First-principles data

Co2ZrSi2 (I4/mmm) by PBEsol => DOS near EF (about ±0.2 eV) 0.519 states/eV per atom, shear modulus (VRH average) 117.8 GPa, E_Hill 295.4 GPa, stiffness matrix element C11 329.5 GPa, stiffness matrix element C12 132.5 GPa, stiffness matrix element C13 132.6 GPa
Ti2CuAl (Pmm2), on the lattice of Ru2CuAl by PW91 => DOS near EF (about ±0.2 eV) 1.080 states/eV per atom, average Fermi velocity 2.350 10⁵ m/s